{"compound": "(101) surface of α-cristobalite SiO2 with 4.9 Q³ silanols/nm²", "system": "band of the torsion of OH bonded to Zr (one mode per cell) at the reacting site before the step Zr-O-H* + HfCl4 → Zr-O-HfCl3* + HCl (earlier: ZrCl4 binds at O-H and loses Cl as HCl, then H2O replaces the grafted group's Cl with OH, releasing HCl (three times)), simulation cell of 1.6 nm²", "method": "DFT-PBEsol", "remark": "such values missed their lab check in r2SCAN+rVV10; less sure, as it couples to atoms that were held", "ν̃_harm [cm^-1]": 412}